DFT results

r2SCAN+rVV10 gives Sc3HfZr2Ru6 [Immm] an average DOS within approximately ±0.4 eV of the Fermi level of 0.467 states/eV per atom and an excess enthalpy over a mechanical mixture of Fm-3m ScZrRu<sub>2</sub> and Fm-3m ScHfRu<sub>2</sub> of -0.012 meV per atom.